Simulation summary

* amorphous Si-O-C network in which 9% of the atoms are C and none are H (model stoichiometry Si42C10O64), reaction Si-C + NH3 → Si-NH2 + H-C of one molecule with one Si-C bond, lowest identified by screening such bonds: PBE0-D3(BJ) on r²SCAN+rVV10 geometries (remark: barely checked against measurements; the glass is a bond-switching model; probably about 0.2 eV too low, to judge by coupled cluster on molecules) transition-state energy (relative to the free gas and the empty glass) 0.19 eV
* low-density non-crystalline InGaZnO4 (mass density 4.75 g/cm³), Ga atom (neighbours O at 1.81, 1.86, 1.86 and 1.88 Å; nearest metal Ga at 3.12 Å), no defects, quench #1: r²SCAN ΔSCF (remark: not checked against measurements; a learned potential made the glass) core-level Ga 2p binding-energy shift (relative to its element's mean in the defect-free film) 0.00 eV
* gaseous ZnCl2(AsH3), name: (arsine)dichlorozinc: binary-encounter-Bethe (BEB) theory on Hartree-Fock orbitals with an ωB97M-V threshold (remark: not checked against measurements) total electron-impact ionization cross section at 12 eV 0.275 Å², total electron-impact ionization cross section at 15 eV 2.01 Å², total electron-impact ionization cross section at 20 eV 5.41 Å², total electron-impact ionization cross section at 30 eV 9.72 Å², total electron-impact ionization cross section at 50 eV 13.1 Å², total electron-impact ionization cross section at 70 eV 13.7 Å²
* orthorhombic (Pca2_1) Hf0.5Zr0.5O2(111) ferroelectric capacitor with W-terminated WN(0001) electrodes at zero bias, thickness = 6 cation planes, ordered alloy configuration, misfit strain applied to the NiAs-type WN electrodes, abrupt interfaces and a single domain assumed, polarization w.r.t. nonpolar cubic fluorite: spin-polarized r²SCAN+rVV10 on geometries relaxed without spin (remark: the same calculation in r2SCAN+rVV10 missed its lab check; includes any change in the interface's bonding) change in the electron barrier on polarization switching (pointing away from the electrode minus toward it) -0.62 eV
* clean RuAl(110), intact adsorbed TaF5, θ = 1.00 nm⁻²: r²SCAN on r²SCAN+rVV10 geometries work function with the adsorbate 5.66 eV
* β-Si3N4 (space group P63/m), P on Si's site next to interstitial H, in its lowest form at each charge: DD-r²SCAN (remark: not checked against measurements) lowest principal value of the elastic dipole (positive if it expands the crystal) (charge -2, Fermi level at the valence band top) 5.3 eV, middle principal value of the elastic dipole (positive if it expands the crystal) (charge -2, Fermi level at the valence band top) 11.7 eV, highest principal value of the elastic dipole (positive if it expands the crystal) (charge -2, Fermi level at the valence band top) 16.8 eV
* clean NiSi(010) slab (Miller indices referred to the Pnma cell with b shortest), Si atom (bonded to 4 Br) of intact adsorbed SiBr4, θ = 0.89 nm⁻²: r²SCAN+rVV10 (remark: the thin slab distorts; the surface is metastable, as it has a lower form; at best metastable, as a reacted form is lower) shortest bond length Si-Br 2.19 Å, longest bond length Si-Br 2.24 Å, height above the adsorbate-free surface's top heavy atom 3.7 Å
* 2H-MoSe2 (P63/mmc) with P on 2.08% of the Se sites (6.7×10²⁰ cm⁻³), bulk layered crystal, periodic array of neutral dopants, at the undoped r2SCAN+rVV10 lattice, no spin-orbit coupling: r²SCAN on r²SCAN+rVV10 geometries (remark: not checked against measurements) number of free holes per dopant 1